Simulation summary

Within HSE, InO [Pnnm] is found to have a calculated smallest direct band-gap energy Eg,dir of 2.09 eV and a calculated Eg^SOC of 2.10 eV.
BeCu2GeSe4 [I-42m] was studied in HSE, where its calculated smallest direct band-gap energy Eg,dir equals 0.78 eV and its calculated Eg^SOC equals 0.63 eV.
Within r²SCAN, BeMgSiO4 [Cmcm] is found to have a calculated smallest direct band-gap energy Eg,dir of 5.96 eV.
tungsten(IV) telluride [R-3m] was studied in HSE, where its calculated smallest direct band-gap energy Eg,dir equals 1.41 eV.